DFT results

MoWHO5 in Cm, monoclinic (dopants on nearby sites) was studied in PBE, where its minimum H–H separation equals 2.474 Å.